Simulation summary

aluminum phosphide (AlP) (space group F-43m), 90° Shockley partial dislocation, Burgers vector 1/6⟨112⟩, line along ⟨110⟩, glide plane (111), core structure: glide set, with the double-period reconstruction, dipole array with cores 19 Å apart / r2SCAN (remark: not checked against measurements) / minimum Al-P bond length in the P core 2.30 Å / maximum Al–P bond length at the P core 2.49 Å / P-P bond length at the P core 2.26 Å